r²SCAN gives intermetallic AuZn₈Ga₂ (C2/m, monoclinic) a field gradient Vzz (Au) of 9.90 ×10²¹ V/m², a field gradient's asymmetry (Au) of 0.34, a quadrupole coupling size (Au) of 131 MHz and a highest NQR line (Au) of 66.7 MHz.
r2SCAN+rVV10 with HSE06 band edges predicts that Mo substituting for vanadium (Mo_V) in ScVTe₂O₈ (P2₁/c, monoclinic) (at the allowed chemical potentials that minimize its formation energy) has a formation energy with Fermi level at valence band top (charge +1) of -2.28 eV, a formation energy with Fermi level at valence band top (charge 0) of 0.81 eV and a formation energy with Fermi level at valence band top (charge -1) of 4.43 eV.
r2SCAN with HSE06 band edges gives antisite Ba on the Mg sublattice (BaMg) in double perovskite barium magnesium tungstate (Fm3̄m, cubic) a unpaired electrons (charge +2) of 0.00, a unpaired electrons (charge +1) of 1 and a unpaired electrons (charge 0) of 0.00.
r2SCAN+rVV10 predicts that Ba5Sb3 (P63/mcm) has a hole mass (in the ab plane) of 1.9 m_e and a hole mass (along c) of 9.8 m_e.
r2SCAN + SOC gives mobile holes (h⁺) in strontium hafnium oxide (Sr₃Hf₂O₇) (Ccce, orthorhombic) a highest power factor over relaxation time (300 K) of 10 ×10¹⁰ W/(m K² s), a highest power factor over relaxation time (600 K) of 21 ×10¹⁰ W/(m K² s) and a highest power factor over relaxation time (900 K) of 25 ×10¹⁰ W/(m K² s).
HSE06 + SOC predicts that mobile holes (h⁺) in tetradymite (Bi₂Te₂S) (R3̄m, rhombohedral) has a highest power factor over relaxation time (with a coefficient of at least 100 microvolt per K, 300 K) of 10 ×10¹⁰ W/(m K² s).
r2SCAN + SOC predicts that intermetallic SrFe₂Ga₉ (P6/mmm, hexagonal) has a magnetic anisotropy constant of 0.050 MJ/m³ and a magnetic anisotropy energy of 0.032 meV per magnetic atom.
r2SCAN+rVV10 gives the 1T-TaS₂/ZrS₃ monolayer contact a change of vacuum level on adding the sheet of -0.095 eV.
HSE gives a N–F defect pair (NO–FO) in α-quartz silica (P3₂21, trigonal) (remark: F_O–N_O(0) is lower with its parts further apart) a transition level above valence band (0/-2) of 6.30 eV and a transition level below conduction band (0/-2) of 1.51 eV.
r²SCAN gives RbSnIO₆ (P6₃22, hexagonal) a rms displacement at 298 K (O, c) of 0.116 Å and a rms displacement at 298 K (O, perpendicular to c) of 0.097 Å.
r²SCAN predicts that intermetallic Ca₂AuZn₃Al₄ (P4̄m2, tetragonal) has a quadrupole coupling size (Au) of 113 MHz and a highest NQR line (Au) of 56.4 MHz.
r2SCAN + SOC predicts that VW2MnB4 (Pmm2) has a magnetic anisotropy constant of 1.34 MJ/m³, a magnetic anisotropy energy of 0.64 meV per magnetic atom and a magnetic anisotropy field of 8.3 T.
r²SCAN gives the 193Ir Mössbauer spectrum of intermetallic Hf₂Rh₅Ir (Pbam, orthorhombic) a quadrupole splitting (Ir) of -1.12 mm/s, a field gradient Vzz (Ir) of -7.25 ×10²¹ V/m² and a field gradient's asymmetry (Ir) of 0.09.
r2SCAN+U gives A-site-ordered perovskite NdCu₃Fe₄O₁₂ (at a temperature of 600 K) a frequency below which heat is carried (50%) of 65 cm-1 and a frequency below which heat is carried (90%) of 208 cm-1.
r²SCAN gives the 197Au Mössbauer spectrum of Ag2AuZn7 (Cm) a quadrupole splitting (Au) of 1.21 mm/s, a field gradient Vzz (Au) of 11.1 ×10²¹ V/m² and a field gradient's asymmetry (Au) of 0.38.
r2SCAN + SOC predicts that mobile holes (h⁺) in SnGeTe₂ (Pnma, orthorhombic) (remark: The undoped crystal's own electrons and holes change the coefficient by 10 μV/K or more up to 10¹⁸ per cm³ at 300 K, up to 10¹⁹ at 600 K and up to 10²⁰ at 900 K, and the second set's often at heavier doping and lower temperature too. Those values, of which some even have their sign reversed, hang on the gap, and on giving electrons and holes the same relaxation time. r2SCAN usually makes a gap too narrow. HSE06 gives these bands a gap of 0.47 eV) has a Seebeck coefficient at 600 K (doping 1e+18 per cm³) of -77 μV/K, a Seebeck coefficient at 600 K (doping 1e+19 per cm³) of 126 μV/K, a Seebeck coefficient at 600 K (doping 1e+20 per cm³) of 204 μV/K and a Seebeck coefficient at 600 K (doping 1e+21 per cm³) of 65 μV/K.
r2SCAN+rVV10 predicts that Sr₂HgO₂At₂ (C2/m, monoclinic) has a quadrupole coupling size (Hg) of 582 MHz and a highest NQR line (Hg) of 292 MHz.
r2SCAN + SOC gives sodium chromium chloride (NaCrCl₄) (C2/c, monoclinic) an orbital moments (spins along [0.24 0 1], Cr) of -0.015 μB and an orbital moments (spins along b, Cr) of -0.017 μB.
r2SCAN + SOC predicts that intermetallic Zr₃Mn₂Rh (P4/mmm, tetragonal) has a magnetic anisotropy constant of 0.19 MJ/m³ and a magnetic anisotropy energy of 0.064 meV per magnetic atom.
HSE06 + SOC gives mobile holes (h⁺) in intermetallic TiFeCoGa (F4̄3m, cubic) a Seebeck coefficient at 600 K (doping 1e+18 per cm³) of 586 μV/K, a Seebeck coefficient at 600 K (doping 1e+19 per cm³) of 390 μV/K, a Seebeck coefficient at 600 K (doping 1e+20 per cm³) of 204 μV/K and a Seebeck coefficient at 600 K (doping 1e+21 per cm³) of 68 μV/K.
r²SCAN gives Co2Si on CdZnTe2(110) an interface energy of 1.63 J/m².
r2SCAN+rVV10 gives InSe(0001) (R3m)/Si(111) (Fd3̄m) a work of separation of 0.91 J/m² and an interface dipole of 1.29 eV.
r2SCAN+rVV10 gives TaAs(001) (I4₁md)/RhTe(101̄0) (P6₃/mmc) (remark: the work of separation and contact potential missed their lab checks) a work of separation of 0.83 J/m² and a contact potential of -0.50 eV.
r2SCAN + SOC predicts that Co2ZnGe (Fm-3m) has a magnetic anisotropy constant of -0.17 MJ/m³ and a magnetic anisotropy energy of -0.024 meV per magnetic atom.
r2SCAN + SOC predicts that intermetallic HfMnPt₂ (P4/mmm, tetragonal) has an orbital moments (spins along c, Hf) of -0.027 μB, an orbital moments (spins along c, Mn) of 0.005 μB, an orbital moments (spins along a, Hf) of -0.004 μB and an orbital moments (spins along a, Mn) of -0.002 μB.
r2SCAN + SOC gives Na2CeMnCl8 (P2/m) an orbital moments (spins along [3 0 −2], Mn) of 0.003 μB, an orbital moments (spins along b, Ce) of -0.021 μB and an orbital moments (spins along b, Mn) of 0.001 μB.
r2SCAN with HSE06 band edges predicts that Ni substituting for Mg (Ni_Mg) in silver magnesium vanadium oxide (AgMgVO₄) (Pnma, orthorhombic) (Δμ from equilibrium with the host's decomposition products) has a formation energy with Fermi level in mid gap of 0.18 eV.
r²SCAN gives the 193Ir Mössbauer spectrum of AgGeIrO6 (C2/c) a quadrupole splitting (Ir) of 0.84 mm/s, a field gradient Vzz (Ir) of 5.29 ×10²¹ V/m² and a field gradient's asymmetry (Ir) of 0.45.
r2SCAN with HSE06 band edges predicts that C substituting for O (CO) in triclinic silver dimolybdate (atomic position 2i: 0.14, 0.75, 0.84) has a zero phonon line (hole capture at charge +3) of 1.55 eV, a relaxation energy (hole capture at charge +3) of 0.69 eV, a mean phonon energy (hole capture at charge +3) of 51 meV, a classical barrier to nonradiative capture (hole capture at charge +3) of 0.26 eV, an emission peak if radiative (hole capture at charge +3) of 0.85 eV and an emission width at 300 K (hole capture at charge +3) of 0.51 eV.
r²SCAN gives manganese monogermanide (MnGe) (P2₁3, cubic) a rms displacement along one axis at 0 K (Mn) of 0.044 Å and a rms displacement along one axis at 0 K (Ge) of 0.043 Å.
r²SCAN gives LiBaAgGeS₄ (I4̄, tetragonal) a rms displacement along one axis at 298 K (Li) of 0.150 Å, a rms displacement along one axis at 298 K (Ag) of 0.169 Å, a rms displacement along one axis at 298 K (Ba) of 0.106 Å, a rms displacement along one axis at 298 K (Ge) of 0.093 Å and a rms displacement along one axis at 298 K (S) of 0.109 Å.
GW (G0W0@r2SCAN) gives bismuth rhodium selenide (BiRhSe) (P2₁3, cubic) a calculated band gap of 0.60 eV.